Task: estimate the rev-vdW-DF2 result for a single Bi adatom on bare cubic TaN(100), distorted (remark: a soft, vacancy-free slab, unlike the real crystal).
Answer: minimum adatom–Ta distance at the TS of the lowest-barrier hop 2.99 Å, elevation above the unadsorbed surface's outermost atom at the activated state of the easiest hop 2.18 Å, q_Bader at the saddle point of the easiest hop -0.31 e and abs(m_s) of the adatom from Hirshfeld partitioning, saddle point of the lowest-barrier hop 0.00 Bohr magnetons

Q: What does r²SCAN+rVV10 give for a single Ni adatom on Ta(100)?
A: The adatom–Ta bond length (shortest) at the most stable site is 2.57 Å, the adatom z coordinate at its ground-state site, with the clean surface's topmost atom at z = 0 is 1.37 Å, the q_Bader at the most stable adsorption site is -0.87 e and the magnitude of the adatom's Hirshfeld magnetic moment (spin only) at the lowest-energy site is 0.00 Bohr magnetons.